| Formula | Symmetry | Case | Theory | Remark | Formation energy [eV] |
|---|---|---|---|---|---|
| monoclinic GaAl5As4Sb2 | P2 | neutral vacant As site (site 1 of 3), 24-atom supercell, referenced to the pure elements | HSE06 | doubtful: it includes the strain energy of another functional's geometry | 4.13 |
| trigonal Ga7AlTeSe7 | P3m1 | neutral antisite Te on the Se sublattice (site 7 of 7), 48-atom supercell, referenced to the pure elements | optB86b-vdW | doubtful: it includes the strain energy of another functional's geometry | 0.60 |
| rhombohedral SrLaTeSe | R3m | neutral antisite Se on the Te sublattice, 28-atom supercell, referenced to the pure elements | r2SCAN+D3(BJ)-ATM | - | -0.68 |
| tetragonal ZrNbRu2 | P4/mmm | neutral antisite Nb on the Zr sublattice, 32-atom supercell, referenced to the pure elements | PET-OMAD-S (machine-learned potential) | - | 1.02 |
| monoclinic Zr4GeP2 | P2_1/m | neutral interstitial H, 28-atom supercell, referenced to the pure elements | r2SCAN | - | -0.85 |
| monoclinic Ga2Al3BAs6 | Cm | neutral native Ga interstitial, 72-atom supercell, referenced to the pure elements | LDA | doubtful: it includes the strain energy of another functional's geometry | 1.03 |
| tetragonal ScZrTaO6 | P4_2nm | neutral vacant Ta site, 36-atom supercell, referenced to the pure elements | r2SCAN | - | 18.89 |
| monoclinic GaAl2As3 | Pm | neutral antisite Al on the As sublattice (site 6 of 6), 24-atom supercell, referenced to the pure elements | optB88-vdW | doubtful: it includes the strain energy of another functional's geometry | 2.85 |
| CdHg3SeTe3 | Amm2 | neutral Se vacancy, 32-atom cell, from the pure elements | r2SCAN+rVV10 | - | 2.23 |
| orthorhombic HfTi7N4 | Imm2 | neutral vacant N site (site 3 of 3), 36-atom supercell, referenced to the pure elements | HSE06 | doubtful: it includes the strain energy of another functional's geometry | 4.24 |
| trigonal HfRhP | P31m | neutral antisite Rh on the Hf sublattice, 27-atom supercell, referenced to the pure elements | HSE06 | doubtful: it includes the strain energy of another functional's geometry | 2.37 |
| orthorhombic AlB2P3 | Pmm2 | neutral vacant B site (site 3 of 3), 48-atom supercell, referenced to the pure elements | HSE06 | doubtful: it includes the strain energy of another functional's geometry | 3.08 |
| monoclinic Au4In3Sn3Sb2 | Cm | neutral vacant Au site (next to 5 In and 3 Sb), 36-atom supercell, referenced to the pure elements | vdW-DF-C09 | doubtful: it includes the strain energy of another functional's geometry | 0.54 |
| trigonal WMoCrC3 | P3m1 | neutral vacant Mo site, 24-atom supercell, referenced to the pure elements | HSE06 | doubtful: it includes the strain energy of another functional's geometry | 6.51 |
| SrNi2Al9 | P6/mmm | neutral Ni vacancy, 24-atom cell, from the pure elements | PET-OMat-S (machine-learned potential) | - | 2.13 |
| TiRu6Al5 | I4/mmm | neutral Ru vacancy (next to 6 Al and 2 Ti), 24-atom cell, from the pure elements | vdW-DF-cx | doubtful: it includes the strain energy of another functional's geometry | 1.68 |